Calculated properties

Task: estimate the r²SCAN result for an extra Cl atom in amorphous W4N (mean over cells, most stable site half filled in equilibrium with ideal Cl2 gas) (remark: not checked against measurements; a most stable site has a host atom moved to another place, and a lower one may have been missed; a learned potential made the glass).
Answer: log₁₀ P (gas pressure P in bar) at 25 °C 36.2, log₁₀ P (gas pressure P in bar) at 100 °C 30.9 and log₁₀ P (gas pressure P in bar) at 400 °C 21.4

Task: estimate the harmonic transition-state theory on rev-vdW-DF2 result for the reaction chd* → cyclo[CH2CHCHCHCHCH]* + H* on Ru(0001) precovered with 1.9 chd per nm² (1.59 nm² cell, chd: 1,3-cyclohexadiene) (remark: this method missed its lab check on clean surfaces' barriers; may be too fast, as any rise to the separated fragments isn't counted).
Answer: log10 of the rate constant of the forward reaction in s⁻¹ at 200 °C 13.0, log10 of the rate constant of the forward reaction in s⁻¹ at 300 °C 13.1 and log10 of the rate constant of the forward reaction in s⁻¹ at 400 °C 13.1

Task: estimate the r²SCAN result for model 3 of an O vacancy near the interface of SiO2 on polar 4H-SiC faces (3.8 Å from interface 1 on the amorphous SiO2 side, Si-face (0001) 4H-SiC/SiO2 interface, bonded to 2 Si atoms) (remark: one site in one model; includes a wider rearrangement of the stack; its rebonding leaves an atom further out short of a bond; not converged with the cell's size; the same calculation in HSE06 missed its lab check).
Answer: (+2/0) charge transition level above the VBM of 4H-SiC 0.73 eV

Task: estimate the transition-state theory on HSE06-D3(BJ)//r2SCAN+rVV10 result for the reaction Ge-H* + TiCl4 → Ge-Cl* + TiHCl3 (ligand's swap with surface hydrogen) on Ge(100)-(2×1), with one H on each dimer atom (1.28 nm² cell) (remark: not checked against measurements; the products lie above the transition state).
Answer: log10 of the reaction rate per free site in s⁻¹ from the gas at 1 Torr and 100 °C -5.3, log10 of the reaction rate per free site in s⁻¹ from the gas at 1 Torr and 200 °C -3.9, log10 of the reaction rate per free site in s⁻¹ from the gas at 1 Torr and 300 °C -3.0, log10 of the reaction rate per free site in s⁻¹ from the gas at 1 Torr and 400 °C -2.3, log10(k/s⁻¹) from the adsorbed state at 100 °C -2.0 and log10(k/s⁻¹) from the adsorbed state at 200 °C 1.0

Q: What does HSE06 on r2SCAN geometries give for an O atom (neighbours Zn at 1.97 Å (which has 4 O), In at 2.09 Å (5 O), In at 2.09 Å (3 O); 3.5 Å from the defect) at an O vacancy with one H 4.2 Å away (charge 0; as H on metal; the missing O was bonded to 1 In and 2 Ga; the metals nearest to the vacant site are In at 1.9 Å, Zn at 2.0 Å, In at 2.4 Å, In at 2.5 Å and Ga at 3.4 Å) in a-In–Ga–Zn–O with cation ratio In:Ga:Zn = 4:1:1 (remark: a learned potential made the glass; the structure isn't a minimum in HSE06; this form is never the stable one in HSE06)?
A: The l = 0 component of the spin population in the atom's PAW augmentation sphere is 0.005 electrons and the p contribution to the atom's net spin in its projector augmented-wave (PAW) sphere is 0.061 electrons.

Task: estimate the GGA-PBEsol result for diffusion of the Sn_{Ge}-V_{Ge} complex in rutile GeO2 (P42/mnm) (path: the lowest for long-range travel along one line, charge -4) (remark: a rival form or path lies close; not checked against measurements).
Answer: migration volume (positive if pressure raises the barrier) 0.1 Å^3, biaxial strain sensitivity of the activation energy for migration, (001) plane, tension positive -2 meV/%, lower limit over orientations of the slope of hopping barrier versus tensile strain, uniaxial loading along [100] -108 meV/% and upper limit over orientations of the slope of hopping barrier versus tensile strain, uniaxial loading along [100] 107 meV/%

Task: estimate the r2SCAN+rVV10 on rescaled r2SCAN geometries result for I trapped at a vacancy of Ni in Ni3Si (Pm-3m) (I next to 11 Ni and 1 Si, one Si atom moved from its own site to a site of Ni, including the vacancy's formation, I taken from HI with release of H2, removed Ni referred to the pure element) (remark: not checked against measurements).
Answer: solution energy without ZPE correction 4.93 eV and E_sol incl. r2SCAN ZPE 4.95 eV

Task: estimate the r²SCAN result for a free-standing 1.13 nm thick (112) film of NbAs (I41md) (10 atomic layers, unlike faces with the top one Nb-terminated, with 3.2 Cl atoms/nm² adsorbed in an ordered layer on the top face, 300 K, current along [1-10]) (remark: not checked against measurements; magnetic here, unlike the bulk, perhaps spuriously; functionals differ widely on its moments; very sensitive to the Fermi level).
Answer: width-normalized ballistic conductance 0.790 G₀/nm, area-normalized ballistic conductance 0.0541 ×10¹⁵ S/m², ballistic conductance per unit area relative to bulk 0.962, conductivity normalised by its bulk value at the same constant τ 0.414, G↑/(G↑ + G↓) in the ballistic limit (↑ = majority spin) 90 % and ballistic conductance normalised by that of the bare film for the same transport direction 1.11

Q: What does HSE06 on r2SCAN geometries give for a Zn atom (bonded to 5 O; 2.32 Å from the defect) at interstitial H (charge -1; as a hydroxyl; nearest metals In at 2.2 Å, Zn at 2.3 Å, Zn at 2.3 Å, Zn at 2.5 Å and Zn at 2.8 Å) in a-InZnO (In:Zn = 1:1) (remark: such values missed their lab check; a learned potential made the glass; it may ionize in a larger cell; metals trap two of the electrons, and in HSE06 such forms are almost never as stable as charge +1)?
A: The ⁶⁷Zn quadrupolar coupling constant C_Q is 16.9 MHz.

Q: What does r2SCAN ΔSCF on r2SCAN+rVV10 geometries give for a C atom (bonded to 2 H, C and Ga, and to Al of the surface) of intact adsorbed GaEt3 on amorphous Al2O3 with 7.2 F per nm² (coverage 0.90 per nm²) (remark: not checked against measurements; one small patch, and a learned potential made the glass; the surface is metastable, as it has a lower form; a bond of the surface opens)?
A: The CLS of C 1s relative to C bonded to 2 H, C and Ga in triethylgallium vapour is 1.14 eV, the initial-state part of the C 1s binding-energy shift relative to C bonded to 2 H, C and Ga in gaseous triethylgallium is 1.99 eV and the final-state (screening) part of the C 1s shift (relative to C bonded to 2 H, C and Ga in gaseous GaEt3) is -0.85 eV.

Q: What does HSE06 give for near-interfacial H_i defect in an a-La2O3/a-HfO2 stack (1.2 Å from interface 1 in a-La2O3, bonded to 1 O for q = +1 and to 3 La for q = -1, EF at the VBM of a-La2O3, relative to H2 molecules) (remark: one site in one model; not converged with the cell's size; not checked against measurements)?
A: The formation energy of the defect with charge q = -1 is 2.84 eV.

Task: estimate the LAK on r2SCAN geometries result for an In atom (bonded to 5 O; 3.79 Å from the defect) at interstitial H (charge +1; as a hydroxyl; nearest metals Ga at 2.4 Å, In at 2.6 Å, In at 2.7 Å, In at 2.9 Å and In at 3.1 Å) in amorphous In-Ga oxide (In:Ga = 3:1) (remark: such values missed their lab check, which had only other elements; a learned potential made the glass).
Answer: ¹¹⁵In quadrupolar coupling constant C_Q -121 MHz